The neutral V_Mo defect (site 5 of 5) in Mo5S3Se7 [Cm, monoclinic] (45-atom cell) was studied in r2SCAN+D3(BJ), where its mean outward displacement of first-shell atoms from the defect site equals 0.010 Å and its maximum atomic displacement in the host lattice equals 0.139 Å. The Cr_P defect in chalcopyrite-type CuPN2 (1 in 8) was studied in HSE06 (remark: doubtful), where its energy of substitution equals 1.5 eV.